| Crystal | Space group | Case | Functional | Remark | Density of states within about 0.2 eV of the Fermi energy [states/eV per atom] |
|---|---|---|---|---|---|
| GeSiCSn | R3m | (11-20) surface, 11.2 Å film | DFT-PBEsol | - | 0.175 |
| Si2CGe | P3m1, no. 156 | (11-20) facet, 8.5 Å slab | DFT-PBEsol | doubtful | 0.173 |